Computed values

PBEsol run on Li2BiSbO6 in P4/m finished: cell volume per atom = 12.1 Å3/atom